DFT results

formula & symmetry & system & functional & remark & result \\
\hline
TaVNi6 & Cmmm & - & DFT (LDA) & - & formation enthalpy -0.33 eV per atom \\
MoAl5 & P6_322, #182 & - & SCAN+rVV10 & - & density of electronic states g(E) within roughly 0.4 eV on either side of the Fermi level 0.189 states/eV per atom \\
RbHgBiBr3Cl3 & P1, #1 & - & DFT-r2SCAN & - & direction-averaged optical dielectric constant 3.233; orientationally averaged refractive index in the long-wavelength limit 1.798 \\
NbSTe & P3m1 & - & r2SCAN+rVV10 & - & calculated electronic band gap 0.00 eV \\
V3Mo3Pd2 & R32, #155 & - & DFT-r2SCAN & - & density of electronic states g(E) within roughly 0.2 eV on either side of the Fermi level 1.264 states/eV per atom \\
In2AlAs2Sb & I-4m2, #119 & - & r2SCAN0 & - & calculated electronic band gap 1.59 eV \\
Pb2Si3C4Ge & I-4m2, #119 & - & DFT-PBEsol & - & formation enthalpy 0.71 eV per atom \\
Cs2MoO2S2 & C2/c, #15 & -2.4% equibiaxial strain in (001) & DFT-r2SCAN & - & E(ε) − E(0) 3.535 meV atom⁻¹; average of the two in-plane principal stresses (tension taken as positive) -0.859 GPa \\
BaMgGa & P4/nmm & - & DFT-PBEsol & - & c33 33.85 GPa; c44 13.90 GPa; Drude ħω_p (rms average over x, y and z) 2.990 eV; Drude ħω_p (ab-plane component) 3.573 eV; intraband plasma energy for polarisation parallel to the c axis 1.137 eV; ⟨ρλ⟩ (orientational average) 19.71 10⁻¹⁶ Ω m² \\
SnHfSSe3 & P3m1 & - & r2SCAN+D3(BJ) & - & calculated electronic band gap 0.61 eV \\
LiCuHgPbTe4 & I-4, #82 & - & optB86b-vdW & doubtful: it includes the strain energy of another functional's geometry & formation enthalpy -0.21 eV per atom \\
MgTiAuLi & F-43m, #216 & - & DFT-r2SCAN & - & electron band mass 0.94 m_e \\